DFT results

When Y$_3$NiZn$_2$Al$_3$ (P$\bar{6}$2m) is calculated with DFT (r2SCAN), the energy of formation is -0.59 eV per atom.

When CaTl$_2$Se$_2$O$_8$ (R$\bar{3}$m) is calculated with DFT (PBEsol) (remark: doubtful: two programs disagree under PBEsol), the hole mass (harmonic mean over directions) is 1.791 m_e.

We ran DFT (PBEsol) on GeSnSTe (R3m) and found that its calculated smallest direct gap is 0.233 eV.

We ran r2SCAN0 on SrMg$_2$Sb$_2$O$_8$ (R$\bar{3}$) and found that its calculated band gap is 4.83 eV.

As measured, unstrained Mg2Ge (Fm-3m) has a smallest direct gap of 1.64 eV. When cubic magnesium germanide ((111) in-plane biaxial strain of -1%) is calculated with MN12-SX, the calculated smallest direct gap is 1.139 eV.

We ran hybrid DFT (HSE06) on Sb$_4$GaAs$_5$ (I$\bar{4}$) and found that its calculated smallest direct gap is 0.741 eV.

We ran DFT (r2SCAN) on HfTiSi (P4/nmm) and found that its density of states within about 0.2 eV of the Fermi level is 0.776 states/eV per atom.

We ran hybrid DFT (HSE06) on SbAuF6 (R-3) (on the lattice of RuAuF6) and found that its calculated band gap is 1.93 eV.